ordered Hf0.5Zr0.5O2 [Cmmm] / SevenNet-0 (machine-learned potential) / relative energy E_rel (reference: Pc structure) 10.38 meV per atom